{"compound": "orthorhombic Bi2WO6 (bismuth tungsten oxide)", "space_group": "Aea2", "method": "r2SCAN+U", "net magnetic moment μ [μ_B/atom]": 0.00}
{"compound": "cubic WMn", "space_group": "Pm-3m", "method": "DFT (r2SCAN)", "net magnetic moment μ [μ_B/atom]": 0.68}
{"compound": "monoclinic Bi3InSe6", "space_group": "Pm", "method": "r2SCAN+rVV10", "net magnetic moment μ [μ_B/atom]": 0.00}
{"compound": "hexagonal Mg3In", "space_group": "P6_3/mmc", "method": "DFT (r2SCAN)", "net magnetic moment μ [μ_B/atom]": 0.00}
{"compound": "hexagonal AuInO2", "space_group": "P6_3/mmc", "method": "DFT (r2SCAN)", "net magnetic moment μ [μ_B/atom]": 0.00}
{"compound": "Ag2O3", "space_group": "Fdd2", "method": "DFT (r2SCAN)", "net magnetic moment μ [μ_B/atom]": 0.00}
{"compound": "orthorhombic V2O3 (divanadium trioxide)", "space_group": "Ibca", "method": "r2SCAN+U", "remark": "the magnetic order is undecided", "net magnetic moment μ [μ_B/atom]": 0.00}
{"compound": "tetragonal AlIr2O6", "space_group": "P4_2/mnm", "method": "DFT (r2SCAN)", "net magnetic moment μ [μ_B/atom]": 0.00}
{"compound": "cubic HfW3N4", "space_group": "Pm-3m", "method": "DFT (r2SCAN)", "net magnetic moment μ [μ_B/atom]": 0.00}
{"compound": "SrScSi4N7", "space_group": "P63mc", "method": "DFT (r2SCAN)", "net magnetic moment μ [μ_B/atom]": 0.00}
{"compound": "rhombohedral La4Ni3Sn4", "space_group": "R3", "method": "DFT (r2SCAN)", "net magnetic moment μ [μ_B/atom]": 0.00}
{"compound": "tetragonal SrAgTeF", "space_group": "P4/nmm", "method": "r2SCAN+rVV10", "net magnetic moment μ [μ_B/atom]": 0.00}
{"compound": "Ta2WRu", "space_group": "Fm-3m", "method": "DFT (r2SCAN)", "net magnetic moment μ [μ_B/atom]": 0.00}
{"compound": "rhombohedral TlBiSe2 (thallium bismuth diselenide)", "space_group": "R-3m", "method": "r2SCAN+rVV10", "net magnetic moment μ [μ_B/atom]": 0.00}
{"compound": "TiMnPt2", "space_group": "P4/mmm", "method": "DFT (r2SCAN)", "net magnetic moment μ [μ_B/atom]": 0.17}
{"compound": "LiV2N3", "space_group": "P63/mcm", "method": "DFT (r2SCAN)", "net magnetic moment μ [μ_B/atom]": 0.14}
{"compound": "hexagonal Zr6RhTe2", "space_group": "P-62m", "method": "DFT (r2SCAN)", "net magnetic moment μ [μ_B/atom]": 0.00}
{"compound": "CrTi2F9", "space_group": "C2", "method": "r2SCAN+U", "net magnetic moment μ [μ_B/atom]": 0.08}
{"compound": "monoclinic GaRuO4", "space_group": "P2_1/c", "method": "DFT (r2SCAN)", "net magnetic moment μ [μ_B/atom]": 0.00}
{"compound": "ScNi2Si3", "space_group": "I4/mmm", "method": "DFT (r2SCAN)", "remark": "the magnetic order is undecided", "net magnetic moment μ [μ_B/atom]": 0.06}
{"compound": "Si2BP", "space_group": "R3m", "method": "DFT (r2SCAN)", "net magnetic moment μ [μ_B/atom]": 0.00}
{"compound": "rhombohedral Y2Mn2Co15", "space_group": "R-3m", "method": "DFT (r2SCAN)", "net magnetic moment μ [μ_B/atom]": 1.66}
{"compound": "Y3Sc2Sb3", "space_group": "P63/mcm", "method": "DFT (r2SCAN)", "net magnetic moment μ [μ_B/atom]": 0.20}
{"compound": "tetragonal Ti4AlSi7", "space_group": "I-4m2", "method": "DFT (r2SCAN)", "net magnetic moment μ [μ_B/atom]": 0.00}
{"compound": "Rb3AsS3", "space_group": "P213", "method": "r2SCANh", "net magnetic moment μ [μ_B/atom]": 0.00}
{"compound": "orthorhombic LaNiSi2", "space_group": "Cmcm", "method": "DFT (r2SCAN)", "net magnetic moment μ [μ_B/atom]": 0.00}
{"compound": "gadolinium zirconate pyrochlore", "method": "DFT (r2SCAN)", "net magnetic moment μ [μ_B/atom]": 0.00}
{"compound": "orthorhombic Na2BO2(OH)", "space_group": "Pnma", "method": "DFT (r2SCAN)", "net magnetic moment μ [μ_B/atom]": 0.00}
{"compound": "monoclinic Sr2InTaO6", "space_group": "P2_1/c", "method": "r2SCAN+rVV10", "net magnetic moment μ [μ_B/atom]": 0.00}
{"compound": "orthorhombic RbAg2I3", "space_group": "Cmcm", "method": "r2SCAN+rVV10", "net magnetic moment μ [μ_B/atom]": 0.00}
{"compound": "Cd2TeSe", "space_group": "P-4m2", "method": "HSEsol", "net magnetic moment μ [μ_B/atom]": 0.00}
{"compound": "trigonal K2Ga2Sb2O7", "space_group": "P-3m1", "method": "DFT (r2SCAN)", "net magnetic moment μ [μ_B/atom]": 0.00}